First-principles data

formula & case & theory & remark & result \\
\hline
pristine (101) facet of anatase TiO₂ & Ga atom (bonded to 3 C, and to O of the surface) of intact adsorbed GaMe3, 0.86 nm⁻² coverage & r2SCAN+rVV10 & - & shortest Ga-C bond distance 1.97 angstrom; longest Ga-C bond distance 1.99 angstrom; length of the Ga-O bond to the substrate 2.14 angstrom; height relative to the topmost heavy atom of the surface before adsorption 1.9 angstrom \\
aqueous Ga–O bond breaking by the HF₂⁻ ion in a silicate of gallium modeled as the cluster [Ga(OH)₃-OSi(OH)₃]⁻ & 1 M etchant, 3 more waters treated explicitly, bond from the metal to the incoming group forms first & LC-ωPBE-D3(BJ)/SMD//B3LYP-D4 & this method missed its lab check; continuum solvation is poor at so high a charge; includes the metal's uptake of water; the metal may hold too few waters; forms with a further bridge, which can be much lower, were left out & ΔG(TS3, Ga–O cleavage) vs. separated reactants at 25 °C 36.5 kJ/mol \\
reaction of Si(NH₂)₃(NHSi(OH)₃) with HF in water to yield Si(NH₂)₄ and SiF(OH)₃ & 1 M undissociated species in pure water, implicit solvent only & ωB97M-V/SMD//B3LYP-D4 & checked against only a few measurements; the continuum hydrates HF too weakly & ΔG of reaction (25 °C) -66.8 kJ/mol; electronic reaction energy ΔE -49.2 kJ/mol \\
H₂O* + Cl* → HCl* + OH* on Mo(110) predosed to 5.3 Cl per nm² & 1.12 nm² of surface per periodic cell & RPBE//rev-vdW-DF2 & the layer rearranges into a higher form than its reference, and a lower one may exist; the saddle has no imaginary mode on a rigid slab & activation barrier with respect to the separately adsorbed reactants 0.91 eV \\